{"compound": "CoRh2", "space_group": "Fm-3m", "method": "optB86b-vdW", "remark": "doubtful: it includes the strain energy of another functional's geometry", "E_form [eV per atom]": 0.51}
{"compound": "ScTaFeCo", "space_group": "P4mm", "method": "DFT (PBE)", "E_form [eV per atom]": -0.25}
{"compound": "HfCoB", "space_group": "P-62m", "method": "r2SCAN meta-GGA", "remark": "doubtful: it includes the strain energy of another functional's geometry", "E_form [eV per atom]": -0.63}
{"compound": "MgGeFe4O8", "space_group": "F-43m", "system": "FM ordering", "method": "WC", "remark": "doubtful: it includes the strain energy of another functional's geometry", "E_form [eV per atom]": -1.54}
{"compound": "cubic perovskite lead metastannate", "method": "DFT (PBE)", "E_form [eV per atom]": -1.39}
{"compound": "Ba2AsVO6", "space_group": "P4/mmm", "method": "DFT (PBE)", "E_form [eV per atom]": -2.23}
{"compound": "Ba2TiRuO6", "space_group": "Fm-3m", "method": "DFT (PBEsol)", "E_form [eV per atom]": -2.57}
{"compound": "Bi2TiAlO6", "space_group": "P4/mmm", "method": "DFT (PBE)", "E_form [eV per atom]": -1.99}
{"compound": "AgNiPdSn", "space_group": "P3m1", "method": "revPBE", "E_form [eV per atom]": 0.18}
{"compound": "defect chalcopyrite mercury thiogallate", "method": "MACE-MPA-0 (machine-learned potential)", "E_form [eV per atom]": -0.55}
{"compound": "V4N", "space_group": "Pm-3m", "method": "r2SCAN meta-GGA", "remark": "doubtful: it includes the strain energy of another functional's geometry", "E_form [eV per atom]": -0.53}
{"compound": "Ag3Cu2PdSn2", "space_group": "R3m", "method": "DFT (PBEsol)", "E_form [eV per atom]": -0.02}
{"compound": "Ba2LaNbO6", "space_group": "P4/mmm", "method": "DFT (PBEsol)", "E_form [eV per atom]": -2.84}
{"compound": "fluorite-type silicon dioxide", "method": "DFT (PBE)", "E_form [eV per atom]": -1.54, "experiment": "SiO2 (alpha quartz, P3121): formation enthalpy = -910.94 kJ/mol"}
{"compound": "HfMoC2", "space_group": "R-3m", "method": "PET-OMat-S (machine-learned potential)", "E_form [eV per atom]": -0.52}
{"compound": "SnPbSSe", "space_group": "R3m", "method": "PET-MAD-S 1.6 (machine-learned potential)", "E_form [eV per atom]": -0.55}